MS-PBEl gives SrCaAg [C2/m] a density of states within about 0.2 eV of the Fermi energy of 0.728 states/eV per atom.